Compound	Symmetry	System	Method	Remark	Result
ordered Ba0.5Sr0.5ZrO3	I-42m, no. 121	-	MACE-MPA-0+D3(BJ) (machine-learned potential)	without LO-TO splitting	highest optical phonon frequency at Γ 763 cm⁻¹
Nb2CIn MAX phase	-	W_Nb, substituted fraction x = 1/16	r²SCAN	-	density of electronic states g(E) within roughly 0.4 eV on either side of the Fermi level 0.430 states/eV per atom
In2CO	R3m, no. 160	-	r²SCAN	doubtful	average v_F 3.764 10⁵ m/s
Pt3Ti	Cmmm, no. 65	V_Pt[0] (site 1 of 2), 32-atom supercell at -0.5% (110) epitaxial strain	GGA-PBEsol	-	density of electronic states g(E) within roughly 0.4 eV on either side of the Fermi level 0.525 states/eV per atom
ordered Mg0.75Zn0.25O (11-20)	P3m1, no. 156	4.9 Å thick layer	r2SCAN+D4	-	ionization potential 5.60 eV
RuAl2	I4/mmm	(100) surface, 6.2 Å film	HSE	-	work function 4.32 eV
Y2CaTeSe3	Pm, no. 6	-	PET-OMat-S (machine-learned potential)	-	G_H 24.64 GPa; Young's modulus E in the Hill approximation 60.77 GPa; highest Γ-point phonon frequency of the simulation cell 215.2 cm⁻¹; energy relative to the composition-weighted average of CaY2Te4 and CaY2Se4 in their P2/m forms 7.359 meV per atom; Poisson's ratio ν_H in the Hill approximation 0.233; polycrystalline P-wave velocity 3.949 km/s
Al4Y3LaO12	Im-3m, no. 229	-	LDA	doubtful: it includes the strain energy of another functional's geometry	energy relative to the composition-weighted average of LaAlO3 and YAlO3 in their Pm-3m forms 2.925 meV per atom
selenium monosulfide (SeS)	P4/mmm, no. 123	-	PBEsol+D3(BJ)	doubtful: the cell and its end members may not have kept one structure	mixing enthalpy (reference states: Se and S, both in space group Pm-3m) 10.51 meV per atom
WTiGe2Si2	F222, no. 22	-	SevenNet-0 (machine-learned potential)	-	compression modulus 168 GPa
BiSb3SeTe5 (010)	Cm, no. 8	4.3 Å thick layer	GGA-PBE	-	surface energy per unit area 0.15 J/m^2
Zn2SeTe	P3m1	(11-20) surface, 6.2 Å film	GGA-PBEsol	-	electron affinity 3.52 eV
ordered Ta0.5Nb0.5As0.5P0.5 (010)	Imm2, no. 44	6.9 Å thick layer	rev-vdW-DF2	-	work function 4.92 eV
ZrGeO4	P21/c	-	MACE-MPA-0 (machine-learned potential)	-	elastic Debye temperature θ_D 629.1 K
YScP2O8	I-4m2	-	GGA-PBE	doubtful: it includes the strain energy of another functional's geometry	energy relative to the composition-weighted average of ScPO4 and YPO4 in their I41/amd forms 17.98 meV per atom
Al5AgTa2	P4/mmm, no. 123	V_Al[0] (next to 8 Al and 4 Ta), 32-atom supercell	GGA-PBE	-	density of electronic states g(E) within roughly 0.4 eV on either side of the Fermi level 0.715 states/eV per atom